DFT results

BaPdS2(110)/t-HfO2(101) by r2SCAN+rVV10 → work of separation 0.68 J/m², shortest distance across 2.64 Å, interface dipole -1.34 eV
CaF2(111)/graphene by r2SCAN+rVV10 (remark: an idealized interface; this method failed its lab check) → inverse interface capacitance with relaxed ions 8.0 m²/F, added equivalent oxide thickness with relaxed ions 2.8 Å
Sn(110) contact on LaOS(111) by r2SCAN+rVV10 with HSE06 band edges (remark: this method failed a lab check: a barrier's change between two metals on one substrate) → electron barrier 2.14 eV, hole barrier 0.37 eV
Sr(001) on YSi(010) (CrB structure) by r2SCAN+rVV10 → work of separation 1.11 J/m², work of adhesion (at most twice the metal's surface energy) 0.84 J/m², contact angle 0 degrees, spacing 2.67 Å